HSE06 predicts that MnTeBr (Pmmn, No. 59) has a calculated E_gap of 0.00 eV. HSE06 gives Co2Se3 (R-3c, No. 167) a calculated E_gap of 0.00 eV.